{"formula": "third intermediate in the aqueous cleavage of the Ge-O bond of Ge(OH)3-OGeH3 (a cluster model of GeO2) by H2O2 (keeping its O-O bond)", "case": "3 further explicit waters, etchant at 1 mol/L, associative path; at this point: adduct", "xc": "B3LYP-D4/C-PCM", "distance between the central Ge and the leaving O [Å]": 1.982}
{"formula": "the third transition state in the aqueous cleavage of the Ge-O bond of GeF3-OGe(OH)3 (a cluster model of GeO2) by HF2⁻", "case": "3 further explicit waters, etchant at 1 mol/L, associative path; at this point: Ge-O breaks and 3 H transfers", "xc": "B3LYP-D4/C-PCM", "distance between the central Ge and the leaving O [Å]": 3.040, "imaginary frequency (absolute value) [1/cm]": 58}
{"formula": "third intermediate in the aqueous cleavage of the Ge-O bond of GeF3-OSiH3 (a cluster model of SiGe's oxide) by HCl", "case": "3 further explicit waters, etchant at 1 mol/L, its parts already together, associative path; at this point: adduct", "xc": "B3LYP-D4/C-PCM", "distance between the central Ge and the leaving O [Å]": 1.976, "Ge–Cl distance to the incoming group [Å]": 2.243, "∠(new bond, bond to LG) [degrees]": 92}
{"formula": "second intermediate in the aqueous cleavage of the Ge-O bond of GeF3-OGe(OH)3 (a cluster model of GeO2) by H2O2 (keeping its O-O bond)", "case": "3 further explicit waters, etchant at 1 mol/L, associative path; at this point: adduct", "xc": "B3LYP-D4/C-PCM", "distance between the central Ge and the leaving O [Å]": 1.773}
{"formula": "first transition state in the aqueous cleavage of the Ge-O bond of Ge(GeH3)3-OH (a cluster model of germanium) by H2O2 (keeping its O-O bond)", "case": "3 further explicit waters, etchant at 1 mol/L, associative path; at this point: Ge-O forms and 2 H transfers", "xc": "B3LYP-D4/C-PCM", "distance between the central Ge and the leaving O [Å]": 2.018, "imaginary frequency (absolute value) [1/cm]": 148, "Ge-O distance (forming bond) [Å]": 2.173, "angle between the forming bond and the leaving-group bond [degrees]": 170}
{"formula": "gaseous GeOCl", "case": "name: chlorooxogermanium", "xc": "ωB97X-D3(BJ)", "internuclear separation R(Ge–O) [Å]": 1.658, "internuclear separation R(Ge–Cl) [Å]": 2.158, "chlorine–germanium–oxygen angle [degrees]": 119}
{"formula": "the first transition state in the aqueous cleavage of the Ge-O bond of Ge(OGeH3)(OH)2-OGeH3 (a cluster model of GeO2) by water", "case": "3 further explicit waters, in pure water, associative path; at this point: Ge-O forms", "xc": "B3LYP-D4/C-PCM", "distance between the central Ge and the leaving O [Å]": 1.788, "imaginary frequency (absolute value) [1/cm]": 65, "Ge-O distance (forming bond) [Å]": 2.470, "angle between the forming bond and the leaving-group bond [degrees]": 175}
{"formula": "third transition state in the aqueous cleavage of the Ge-O bond of GeF3-OGe(OH)3 (a cluster model of GeO2) by HF with H3O⁺", "case": "3 further explicit waters, etchant at 1 mol/L, its parts already together, associative path; at this point: H transfer", "xc": "B3LYP-D4/C-PCM", "distance between the central Ge and the leaving O [Å]": 1.931, "imaginary frequency (absolute value) [1/cm]": 350}
{"formula": "gaseous GeOBr⁻", "case": "singlet, anion of: bromooxogermanium", "xc": "ωB97X-D3(BJ)", "internuclear separation R(Ge–O) [Å]": 1.656, "internuclear separation R(Ge–Br) [Å]": 2.610, "bromine–germanium–oxygen angle [degrees]": 107}
{"formula": "intermediate in the aqueous cleavage of the Ge-O bond of Ge(OH)3-OSiH3 (a cluster model of SiGe's oxide) by F⁻", "case": "3 further explicit waters, etchant at 1 mol/L, associative path; at this point: adduct", "xc": "B3LYP-D4/C-PCM", "distance between the central Ge and the leaving O [Å]": 1.861, "Ge–F distance to the incoming group [Å]": 1.898, "∠(new bond, bond to LG) [degrees]": 179}
{"formula": "second intermediate in the aqueous cleavage of the Ge-O bond of Ge(OH)3-OH by H2O2 (keeping its O-O bond)", "case": "3 further explicit waters, etchant at 1 mol/L, associative path; at this point: adduct", "xc": "B3LYP-D4/C-PCM", "distance between the central Ge and the leaving O [Å]": 2.041}
{"formula": "second transition state in the aqueous cleavage of the Ge-O bond of Ge(OH)3-OSiH3 (a cluster model of SiGe's oxide) by NH2OH (by its O)", "case": "3 further explicit waters, etchant at 1 mol/L, associative path; at this point: Ge-O breaks and H transfer", "xc": "B3LYP-D4/C-PCM", "distance between the central Ge and the leaving O [Å]": 2.269, "imaginary frequency (absolute value) [1/cm]": 122}
{"formula": "second transition state in the aqueous cleavage of the Ge-O bond of Ge(OH)3-OGeH3 (a cluster model of GeO2) by H2O2 (keeping its O-O bond)", "case": "3 further explicit waters, etchant at 1 mol/L, associative path; at this point: H transfer", "xc": "B3LYP-D4/C-PCM", "distance between the central Ge and the leaving O [Å]": 1.796, "imaginary frequency (absolute value) [1/cm]": 457}
{"formula": "1st TS of Ge-O scission in GeO2 wet etching (etchant HF, water solvent, cluster model Ge(OH)F2-OGe(OH)3)", "case": "3 further explicit waters, etchant at 1 mol/L, associative path; at this point: Ge-F forms and H transfer", "xc": "B3LYP-D4/C-PCM", "distance between the central Ge and the leaving O [Å]": 1.741, "imaginary frequency (absolute value) [1/cm]": 57, "Ge-F distance (forming bond) [Å]": 2.723, "angle between the forming bond and the leaving-group bond [degrees]": 81}
{"formula": "the first intermediate in the aqueous cleavage of the Ge-O bond of Ge(OH)2F-OGe(OH)3 (a cluster model of GeO2) by HF with H3O⁺", "case": "3 further explicit waters, etchant at 1 mol/L, its parts already together, associative path; at this point: adduct", "xc": "B3LYP-D4/C-PCM", "distance between the central Ge and the leaving O [Å]": 1.796}
{"formula": "first intermediate of Ge–O bond scission in GeCl2(OH)-OGeH3 (GeO2 cluster model) by aqueous HF2⁻", "case": "3 further explicit waters, etchant at 1 mol/L, associative path; at this point: adduct", "xc": "B3LYP-D4/C-PCM", "distance between the central Ge and the leaving O [Å]": 1.781, "Ge–F distance to the incoming group [Å]": 1.854, "∠(new bond, bond to LG) [degrees]": 90}
{"formula": "the second transition state in the aqueous cleavage of the Ge-O bond of Ge(OH)F2-OGe(OH)3 (a cluster model of GeO2) by H3PO4", "case": "3 further explicit waters, etchant at 1 mol/L, associative path; at this point: Ge-O forms", "xc": "B3LYP-D4/C-PCM", "distance between the central Ge and the leaving O [Å]": 1.808, "imaginary frequency (absolute value) [1/cm]": 66, "Ge-O distance (forming bond) [Å]": 2.841, "angle between the forming bond and the leaving-group bond [degrees]": 75}
{"formula": "the fourth transition state in the aqueous cleavage of the Ge-O bond of Ge(OH)3-OSi(OH)3 (a cluster model of SiGe's oxide) by water", "case": "3 further explicit waters, in pure water, associative path; at this point: Ge-O breaks", "xc": "B3LYP-D4/C-PCM", "remark": "the vibrations don't confirm a saddle", "distance between the central Ge and the leaving O [Å]": 2.565}
{"formula": "Ge(OH)3-OGe(OH)3 in an aqueous medium", "case": "before reaction begins at the bond denoted by the dash", "xc": "B3LYP-D4/C-PCM", "distance between the central Ge and the leaving O [Å]": 1.780}
{"formula": "the first intermediate in the aqueous cleavage of the Ge-O bond of GeCl(OH)2-OGeH3 (a cluster model of GeO2) by HF", "case": "3 further explicit waters, etchant at 1 mol/L, associative path; at this point: adduct", "xc": "B3LYP-D4/C-PCM", "distance between the central Ge and the leaving O [Å]": 1.793, "Ge–F distance to the incoming group [Å]": 1.850, "∠(new bond, bond to LG) [degrees]": 92}
{"formula": "first intermediate in the aqueous cleavage of the Ge-O bond of Ge(OH)2F-OSiH3 (a cluster model of SiGe's oxide) by HCl", "case": "3 further explicit waters, etchant at 1 mol/L, its parts already together, associative path; at this point: adduct", "xc": "B3LYP-D4/C-PCM", "distance between the central Ge and the leaving O [Å]": 1.777, "Ge–Cl distance to the incoming group [Å]": 2.378, "∠(new bond, bond to LG) [degrees]": 93}
{"formula": "the second transition state in the aqueous cleavage of the Ge-O bond of GeF3-OGe(OH)3 (a cluster model of GeO2) by F⁻", "case": "3 further explicit waters, etchant at 1 mol/L, associative path; at this point: Ge-O forms", "xc": "B3LYP-D4/C-PCM", "distance between the central Ge and the leaving O [Å]": 1.799, "imaginary frequency (absolute value) [1/cm]": 86, "Ge-O distance (forming bond) [Å]": 2.987, "angle between the forming bond and the leaving-group bond [degrees]": 72}
{"formula": "the fourth transition state in the aqueous cleavage of the Ge-O bond of GeF3-OGe(OH)3 (a cluster model of GeO2) by H2O2 (keeping its O-O bond)", "case": "3 further explicit waters, etchant at 1 mol/L, associative path; at this point: H transfer", "xc": "B3LYP-D4/C-PCM", "distance between the central Ge and the leaving O [Å]": 1.901, "imaginary frequency (absolute value) [1/cm]": 329}
{"formula": "the first intermediate in the aqueous cleavage of the Ge-O bond of GeF3-OSiH3 (a cluster model of SiGe's oxide) by HF", "case": "3 further explicit waters, etchant at 1 mol/L, associative path; at this point: adduct", "xc": "B3LYP-D4/C-PCM", "distance between the central Ge and the leaving O [Å]": 1.779}
{"formula": "third transition state in the aqueous cleavage of the Ge-O bond of Ge(OH)2F-OSiH3 (a cluster model of SiGe's oxide) by H2O2 (keeping its O-O bond)", "case": "3 further explicit waters, etchant at 1 mol/L, associative path; at this point: Ge-O breaks", "xc": "B3LYP-D4/C-PCM", "distance between the central Ge and the leaving O [Å]": 2.818, "imaginary frequency (absolute value) [1/cm]": 58}
{"formula": "the first transition state in the aqueous cleavage of the Ge-O bond of Ge(OH)3-OGe(OH)3 (a cluster model of GeO2) by two HF", "case": "3 further explicit waters, etchant at 1 mol/L, its parts already together, associative path; at this point: Ge-F forms and 2 H transfers", "xc": "B3LYP-D4/C-PCM", "distance between the central Ge and the leaving O [Å]": 1.797, "imaginary frequency (absolute value) [1/cm]": 146, "Ge-F distance (forming bond) [Å]": 2.339, "angle between the forming bond and the leaving-group bond [degrees]": 84}
{"formula": "first TS in the Ge-O bond-breaking reaction of HF2⁻(aq) with the GeO2 model cluster GeCl2(OH)-OGeH3", "case": "3 further explicit waters, etchant at 1 mol/L, associative path; at this point: Ge-F forms", "xc": "B3LYP-D4/C-PCM", "distance between the central Ge and the leaving O [Å]": 1.756, "imaginary frequency (absolute value) [1/cm]": 34, "Ge-F distance (forming bond) [Å]": 2.633, "angle between the forming bond and the leaving-group bond [degrees]": 76}
{"formula": "first transition state in the aqueous cleavage of the Ge-O bond of Ge(OH)2F-OSiH3 (a cluster model of SiGe's oxide) by acid hydrolysis with H3O⁺", "case": "3 further explicit waters, etchant at 1 mol/L, associative path; at this point: Ge-O forms", "xc": "B3LYP-D4/C-PCM", "distance between the central Ge and the leaving O [Å]": 1.741, "imaginary frequency (absolute value) [1/cm]": 84, "Ge-O distance (forming bond) [Å]": 2.750, "angle between the forming bond and the leaving-group bond [degrees]": 82}
{"formula": "gaseous Ge(O)H⁻", "case": "singlet, anion of: hydridooxogermanium", "xc": "ωB97X-D3(BJ)", "internuclear separation R(Ge–O) [Å]": 1.687, "internuclear separation R(Ge–H) [Å]": 1.692, "hydrogen–germanium–oxygen angle [degrees]": 103}
{"formula": "gaseous Ge(O)Me2", "case": "name: dimethyloxogermanium", "xc": "ωB97X-D3(BJ)", "internuclear separation R(Ge–O) [Å]": 1.636, "Ge–C distance (center to ligand) [Å]": 1.942, "∠C–Ge–C [degrees]": 113, "carbon–germanium–oxygen angle [degrees]": 123}
{"formula": "the second intermediate in the aqueous cleavage of the Ge-O bond of GeCl2(OH)-OGeH3 (a cluster model of GeO2) by OH⁻", "case": "3 further explicit waters, etchant at 1 mol/L, associative path; at this point: adduct", "xc": "B3LYP-D4/C-PCM", "distance between the central Ge and the leaving O [Å]": 1.826}
{"formula": "gaseous Ge(OiPr)4", "xc": "PBE0-D3(BJ)", "r(Ge-O) between the central atom and the ligand [Å]": 1.751, "partial charge on the central Ge from IAO population analysis [e]": 1.63, "QTAIM charge on the central Ge [e]": 2.49}